Within HSE06, polar orthorhombic (Pca21) Hf0.5Zr0.5O2 with Ge on 6.25% of the cation sites and Ce on 6.25% of the cation sites (stress-free, one quasi-random Hf14Zr14Ge2Ce2O64 cell, single domain, axis 1 the long one and 3 along the polarization as counted from fluorite) (remark: not checked against measurements) is found to have an elastic stiffness coefficient c11 (Voigt notation) of 253 GPa, an elastic stiffness coefficient c22 (Voigt notation) of 379 GPa, an elastic stiffness coefficient c33 (Voigt notation) of 385 GPa, an elastic stiffness coefficient c23 (Voigt notation) of 135 GPa, an elastic stiffness coefficient c13 (Voigt notation) of 80 GPa and an elastic stiffness coefficient c12 (Voigt notation) of 101 GPa.
In-substituted wurtzite ZnO (cation-site fraction 8.33%) with compensating cation vacancies (cation-site fraction 4.17%) (zero pressure, one Zn42In4O48 SQS, single-domain state) was studied in r²SCAN (remark: not checked against measurements), where its elastic stiffness coefficient c11 (Voigt notation) equals 182 GPa, its elastic stiffness coefficient c12 (Voigt notation) equals 113 GPa, its elastic stiffness coefficient c13 (Voigt notation) equals 92 GPa, its elastic stiffness coefficient c33 (Voigt notation) equals 146 GPa and its elastic stiffness coefficient c44 (Voigt notation) equals 36 GPa.
Hf0.5Zr0.5O2 in the polar orthorhombic (Pca2₁) phase with anion-site C (1.56%) and compensating vacancies on 1.56% of the O sites (zero stress, single Hf16Zr16CO62 SQS, single domain, axis 1 ∥ long axis, axis 3 ∥ P (fluorite reference)) was studied in r²SCAN+rVV10 (remark: not checked against measurements), where its elastic stiffness coefficient c11 (Voigt notation) equals 376 GPa, its elastic stiffness coefficient c22 (Voigt notation) equals 414 GPa, its elastic stiffness coefficient c33 (Voigt notation) equals 411 GPa, its elastic stiffness coefficient c23 (Voigt notation) equals 139 GPa, its elastic stiffness coefficient c13 (Voigt notation) equals 118 GPa and its elastic stiffness coefficient c12 (Voigt notation) equals 149 GPa.
polar orthorhombic (Pca21) HfO2 with N on 3.12% of the anion sites and compensating vacancies on 1.56% of the O sites ((001) film at 0% biaxial strain, Hf32O61N2 cell, single domain, axis 1 the long one and 3 along the polarization as counted from fluorite) was studied in LDA (remark: not checked against measurements), where its elastic stiffness coefficient c11 (Voigt notation) equals 428 GPa, its elastic stiffness coefficient c22 (Voigt notation) equals 414 GPa, its elastic stiffness coefficient c33 (Voigt notation) equals 414 GPa, its elastic stiffness coefficient c23 (Voigt notation) equals 144 GPa, its elastic stiffness coefficient c13 (Voigt notation) equals 138 GPa and its elastic stiffness coefficient c12 (Voigt notation) equals 173 GPa.
oxygen-deficient, aluminum-doped ZrO2 in the polar Pca21 structure (compensating vacancies on 1.56% of O sites, dopants on 6.25% of cation sites and filling adjacent cation layers one by one along the c axis) (unstressed Zr30Al2O63 supercell, single-domain, long axis labelled 1, positive 3 along the polarization relative to the fluorite parent phase) was studied in LDA (remark: not checked against measurements), where its elastic stiffness coefficient c11 (Voigt notation) equals 360 GPa, its elastic stiffness coefficient c22 (Voigt notation) equals 385 GPa, its elastic stiffness coefficient c33 (Voigt notation) equals 382 GPa, its elastic stiffness coefficient c23 (Voigt notation) equals 133 GPa, its elastic stiffness coefficient c13 (Voigt notation) equals 119 GPa and its elastic stiffness coefficient c12 (Voigt notation) equals 147 GPa.
polar o-Hf0.5Zr0.5O2 with 12.5% of the cations replaced by Tm and 3.12% of the O sites left vacant as compensation (zero stress, single Hf14Zr14Tm4O62 SQS, single domain, axis 1 ∥ long axis, axis 3 ∥ P (fluorite reference)) was studied in r²SCAN (remark: not checked against measurements), where its elastic stiffness coefficient c11 (Voigt notation) equals 328 GPa, its elastic stiffness coefficient c22 (Voigt notation) equals 382 GPa, its elastic stiffness coefficient c33 (Voigt notation) equals 387 GPa, its elastic stiffness coefficient c23 (Voigt notation) equals 131 GPa, its elastic stiffness coefficient c13 (Voigt notation) equals 109 GPa and its elastic stiffness coefficient c12 (Voigt notation) equals 139 GPa.